At the DFT (r2SCAN) level, MnCo8 (I4/mmm, no. 139) shows a CIELAB lightness L* of 83, a CIE 1976 a* coordinate of 1, a yellowness (b*) of 5 and a metric chroma C*_ab of 5.
At the r2SCAN+rVV10 level, BaPt2Sb2 (C2/m, no. 12) shows a CIELAB lightness L* of 71, a CIE 1976 a* coordinate of 2, a yellowness (b*) of 8 and a metric chroma C*_ab of 8.
At the DFT (r2SCAN) level, Ca2Cu3ZnSi4 (P-4m2, no. 115) shows a CIELAB lightness L* of 73, a CIE 1976 a* coordinate of -2, a yellowness (b*) of 3 and a metric chroma C*_ab of 4.
At the DFT (r2SCAN) level, LuRuB2 (Pnma, no. 62) shows a CIELAB lightness L* of 77, a CIE 1976 a* coordinate of -3, a yellowness (b*) of 9 and a metric chroma C*_ab of 10.
According to DFT (r2SCAN), ThNi2Si2 (I4/mmm, no. 139) has a CIELAB lightness L* of 74, a CIE 1976 a* coordinate of -2, a yellowness (b*) of 2 and a metric chroma C*_ab of 3.
At the DFT (r2SCAN) level, YNi3Si2 (P63/mmc, no. 194) shows a CIELAB lightness L* of 75, a CIE 1976 a* coordinate of 3, a yellowness (b*) of 8 and a metric chroma C*_ab of 9.
According to DFT (r2SCAN), ScHf2N2 (Immm, no. 71) has a CIELAB lightness L* of 70, a CIE 1976 a* coordinate of 1, a yellowness (b*) of -5 and a metric chroma C*_ab of 5.
According to r2SCAN+rVV10, Sn4BiSbTe2 (P2/m, no. 10) has a CIELAB lightness L* of 90, a CIE 1976 a* coordinate of -1, a yellowness (b*) of -3 and a metric chroma C*_ab of 3.
According to DFT (r2SCAN), Sr3IrCu (Pmmn, no. 59) has a CIELAB lightness L* of 73, a CIE 1976 a* coordinate of 0.00, a yellowness (b*) of 2 and a metric chroma C*_ab of 2.
According to r2SCAN+rVV10, Ba2Pd4GeBi3 (P-4m2, no. 115) has a CIELAB lightness L* of 73, a CIE 1976 a* coordinate of 12, a yellowness (b*) of 20 and a metric chroma C*_ab of 23.
At the r2SCAN+rVV10 level, La5As4S (Immm) shows a CIELAB lightness L* of 63, a CIE 1976 a* coordinate of 2, a yellowness (b*) of 2 and a metric chroma C*_ab of 2.
According to DFT (r2SCAN), Zr3Ru2In (P4/mmm, no. 123) has a CIELAB lightness L* of 80, a CIE 1976 a* coordinate of -1, a yellowness (b*) of 5 and a metric chroma C*_ab of 5.